Computed values

## Bi₃SbO₂S₄ (Cm)
evGW0@PBEsol results
strong-absorption onset (α = 10 μm⁻¹): 2.477 eV
optical reflectance for 589 nm light: 34.10 %
real refractive index (589 nm): 3.807
589 nm extinction coefficient: 0.031
real refractive index (193 nm): 1.327
193 nm extinction coefficient: 2.041

## Ag₆AsPO₈ (R3)
HLE16 results
strong-absorption onset (α = 10 μm⁻¹): 4.304 eV
optical reflectance for 589 nm light: 8.068 %
real refractive index (589 nm): 1.793
589 nm extinction coefficient: 0.001
real refractive index (193 nm): 1.881
193 nm extinction coefficient: 0.405

## LaYSc₂O₈ (Cm)
HSE results
strong-absorption onset (α = 10 μm⁻¹): 5.687 eV
optical reflectance for 589 nm light: 11.35 %
real refractive index (589 nm): 2.016
589 nm extinction coefficient: 0.000
real refractive index (193 nm): 2.602
193 nm extinction coefficient: 0.464

## rock-salt lead monoselenide
optB88-vdW results
strong-absorption onset (α = 10 μm⁻¹): 1.364 eV
optical reflectance for 589 nm light: 56.92 %
real refractive index (589 nm): 5.896
589 nm extinction coefficient: 2.681
real refractive index (193 nm): 0.911
193 nm extinction coefficient: 1.285
experiment: refractive index = 4.74 (at 10420 nm)

## Bi₃ScO₆ (R3̄)
OFR2 results
strong-absorption onset (α = 10 μm⁻¹): 3.032 eV
optical reflectance for 589 nm light: 21.93 %
real refractive index (589 nm): 2.762
589 nm extinction coefficient: 0.000
real refractive index (193 nm): 2.054
193 nm extinction coefficient: 1.773

## Ag₄CuAuV₂Te₈ (I4̄m2)
DSH results
strong-absorption onset (α = 10 μm⁻¹): 2.450 eV
optical reflectance for 589 nm light: 29.61 %
real refractive index (589 nm): 3.387
589 nm extinction coefficient: 0.023
real refractive index (193 nm): 2.004
193 nm extinction coefficient: 1.187

## SOD-zinc monoxide, neutral vacant O site, 24-atom simulation cell
GGA-PBEsol results
strong-absorption onset (α = 10 μm⁻¹): 1.929 eV
optical reflectance for 589 nm light: 24.15 %
real refractive index (589 nm): 2.554
589 nm extinction coefficient: 0.915
real refractive index (193 nm): 1.741
193 nm extinction coefficient: 0.460

## cadmium niobate (C2/m)
DD-r²SCANH results
strong-absorption onset (α = 10 μm⁻¹): 5.984 eV
optical reflectance for 589 nm light: 9.437 %
real refractive index (589 nm): 1.887
589 nm extinction coefficient: 0.000
real refractive index (193 nm): 2.501
193 nm extinction coefficient: 0.512

## HfZr3O8 (Pm)
HSE results
strong-absorption onset (α = 10 μm⁻¹): 6.003 eV
optical reflectance for 589 nm light: 15.59 %
real refractive index (589 nm): 2.305
589 nm extinction coefficient: 0.000
real refractive index (193 nm): 3.200
193 nm extinction coefficient: 0.353

## MgCd₄BeS₃Te₃ (Cm)
r²SCAN50 results
strong-absorption onset (α = 10 μm⁻¹): 5.256 eV
optical reflectance for 589 nm light: 13.72 %
real refractive index (589 nm): 2.177
589 nm extinction coefficient: 0.000
real refractive index (193 nm): 3.221
193 nm extinction coefficient: 0.742

## BiGa₂AlN₄ (Ama2)
HSE results
strong-absorption onset (α = 10 μm⁻¹): 2.351 eV
optical reflectance for 589 nm light: 26.26 %
real refractive index (589 nm): 3.098
589 nm extinction coefficient: 0.108
real refractive index (193 nm): 2.799
193 nm extinction coefficient: 1.540

## Ga2Al3InN6 (P1)
evGW@r²SCAN results
strong-absorption onset (α = 10 μm⁻¹): 4.843 eV
optical reflectance for 589 nm light: 13.29 %
real refractive index (589 nm): 2.147
589 nm extinction coefficient: 0.000
real refractive index (193 nm): 2.628
193 nm extinction coefficient: 0.431

## V2SeS3H2 (Pm)
vdW-DF2 results
strong-absorption onset (α = 10 μm⁻¹): 1.747 eV
optical reflectance for 589 nm light: 53.80 %
real refractive index (589 nm): 5.433
589 nm extinction coefficient: 2.377
real refractive index (193 nm): 0.791
193 nm extinction coefficient: 1.414

## Au₂GeO₃ (Cc)
M05 results
strong-absorption onset (α = 10 μm⁻¹): 4.514 eV
optical reflectance for 589 nm light: 14.04 %
real refractive index (589 nm): 2.199
589 nm extinction coefficient: 0.000
real refractive index (193 nm): 2.396
193 nm extinction coefficient: 1.024

## RbTl₂TaSe₄ (I4̄2m)
HLE16 results
strong-absorption onset (α = 10 μm⁻¹): 2.678 eV
optical reflectance for 589 nm light: 20.78 %
real refractive index (589 nm): 2.675
589 nm extinction coefficient: 0.000
real refractive index (193 nm): 1.637
193 nm extinction coefficient: 1.999

## In₄Hf₂SnO₁₂ (P1)
GGA-PBEsol results
strong-absorption onset (α = 10 μm⁻¹): 3.631 eV
optical reflectance for 589 nm light: 16.19 %
real refractive index (589 nm): 2.346
589 nm extinction coefficient: 0.003
real refractive index (193 nm): 2.300
193 nm extinction coefficient: 0.967

## LiGaSe2 (I-42d)
HSE results
strong-absorption onset (α = 10 μm⁻¹): 3.923 eV
optical reflectance for 589 nm light: 16.81 %
real refractive index (589 nm): 2.390
589 nm extinction coefficient: 0.000
real refractive index (193 nm): 2.439
193 nm extinction coefficient: 1.552

## HfTiSnS6 (Cm)
r²SCAN+D3(BJ) results
strong-absorption onset (α = 10 μm⁻¹): 1.662 eV
optical reflectance for 589 nm light: 34.80 %
real refractive index (589 nm): 3.464
589 nm extinction coefficient: 1.151
real refractive index (193 nm): 2.482
193 nm extinction coefficient: 1.773

## Na2Sb2SeS3 (Pm)
CAM-B3LYP results
strong-absorption onset (α = 10 μm⁻¹): 4.681 eV
optical reflectance for 589 nm light: 20.03 %
real refractive index (589 nm): 2.620
589 nm extinction coefficient: 0.000
real refractive index (193 nm): 3.471
193 nm extinction coefficient: 2.334

## Ga2AlAsSb2 (P1)
TASK results
strong-absorption onset (α = 10 μm⁻¹): 2.233 eV
optical reflectance for 589 nm light: 33.39 %
real refractive index (589 nm): 3.704
589 nm extinction coefficient: 0.337
real refractive index (193 nm): 1.295
193 nm extinction coefficient: 2.697

## HfZr₂TiSi₄O₁₆ (P4̄m2)
GGA-PBEsol results
strong-absorption onset (α = 10 μm⁻¹): 3.245 eV
optical reflectance for 589 nm light: 14.86 %
real refractive index (589 nm): 2.255
589 nm extinction coefficient: 0.000
real refractive index (193 nm): 2.397
193 nm extinction coefficient: 0.704

## Zn₂SbPI₂ (Pm)
PBE0 results
strong-absorption onset (α = 10 μm⁻¹): 3.098 eV
optical reflectance for 589 nm light: 21.32 %
real refractive index (589 nm): 2.712
589 nm extinction coefficient: 0.096
real refractive index (193 nm): 2.073
193 nm extinction coefficient: 2.202

## B₂CS (I4̄2d)
DD-r²SCANH results
strong-absorption onset (α = 10 μm⁻¹): 5.025 eV
optical reflectance for 589 nm light: 21.24 %
real refractive index (589 nm): 2.710
589 nm extinction coefficient: 0.000
real refractive index (193 nm): 3.829
193 nm extinction coefficient: 0.595

## cadmium pyrotantalate (C2/m)
r²SCAN results
strong-absorption onset (α = 10 μm⁻¹): 4.533 eV
optical reflectance for 589 nm light: 11.11 %
real refractive index (589 nm): 2.000
589 nm extinction coefficient: 0.000
real refractive index (193 nm): 2.240
193 nm extinction coefficient: 0.720

## InSiO₃ (P3̄1m)
HSE results
strong-absorption onset (α = 10 μm⁻¹): 4.816 eV
optical reflectance for 589 nm light: 7.830 %
real refractive index (589 nm): 1.777
589 nm extinction coefficient: 0.000
real refractive index (193 nm): 1.930
193 nm extinction coefficient: 0.360

## β-moly disilicide (P6₂22)
GGA-PBEsol results
strong-absorption onset (α = 10 μm⁻¹): 1.232 eV
optical reflectance for 589 nm light: 52.26 %
real refractive index (589 nm): 4.742
real refractive index (193 nm): 2.109
193 nm extinction coefficient: 3.594
experiment: MoSi2 (C11b, I4/mmm): refractive index = 2.52 (single crystal, at 281.8 nm, in the basal plane, ellipsometry)

## BaSnS₃ (Pnma)
HSE results
strong-absorption onset (α = 10 μm⁻¹): 2.906 eV
optical reflectance for 589 nm light: 24.47 %
real refractive index (589 nm): 2.956
589 nm extinction coefficient: 0.064
real refractive index (193 nm): 2.735
193 nm extinction coefficient: 2.489

## SnGe3O6 (R3)
HSE results
strong-absorption onset (α = 10 μm⁻¹): 4.310 eV
optical reflectance for 589 nm light: 12.05 %
real refractive index (589 nm): 2.064
589 nm extinction coefficient: 0.000
real refractive index (193 nm): 2.004
193 nm extinction coefficient: 0.884

## Sb₄SiSe₂S₆ (R3m)
TPSSh results
strong-absorption onset (α = 10 μm⁻¹): 2.213 eV
optical reflectance for 589 nm light: 35.53 %
real refractive index (589 nm): 3.922
589 nm extinction coefficient: 0.329
real refractive index (193 nm): 1.568
193 nm extinction coefficient: 2.180

## YGe₂TaO₈ (I4̄m2), S substituting for O (site 1 of 2), doped with 12.5% sulfur
TM results
strong-absorption onset (α = 10 μm⁻¹): 2.964 eV
optical reflectance for 589 nm light: 17.48 %
real refractive index (589 nm): 2.437
589 nm extinction coefficient: 0.000
real refractive index (193 nm): 2.247
193 nm extinction coefficient: 1.078

## Na₂AlBS₄ (C2)
HSE results
strong-absorption onset (α = 10 μm⁻¹): 5.361 eV
optical reflectance for 589 nm light: 14.29 %
real refractive index (589 nm): 2.215
589 nm extinction coefficient: 0.000
real refractive index (193 nm): 3.439
193 nm extinction coefficient: 1.457

## Lu₄ZrTi₃O₁₄ (R3̄m)
GGA-PBEsol results
strong-absorption onset (α = 10 μm⁻¹): 3.159 eV
optical reflectance for 589 nm light: 18.71 %
real refractive index (589 nm): 2.524
589 nm extinction coefficient: 0.000
real refractive index (193 nm): 2.838
193 nm extinction coefficient: 1.044